Calculated properties

r²SCAN run on Er3CuGa2Al3 [#189] finished: shear modulus = 64 GPa, Young's modulus = 156 GPa
r²SCAN run on TlCuSe2 [#122] finished: shear modulus = 20 GPa, Young's modulus = 53 GPa
r²SCAN run on Ag24InSn7 [Imm2] finished: shear modulus = 27 GPa, Young's modulus = 75 GPa
r²SCAN run on Al4B6O15 [#146] finished: shear modulus = 80 GPa, Young's modulus = 195 GPa
r²SCAN run on half-Heusler LiGaSn finished: shear modulus = 38 GPa, Young's modulus = 91 GPa
r²SCAN run on Ta3SnC [Cmcm] finished: shear modulus = 67 GPa, Young's modulus = 180 GPa
r²SCAN run on Ce4Ni3Ga [#25] finished: shear modulus = 14 GPa, Young's modulus = 39 GPa
r²SCAN run on TaRh4Zn3 [P4/mmm] finished: shear modulus = 91 GPa, Young's modulus = 239 GPa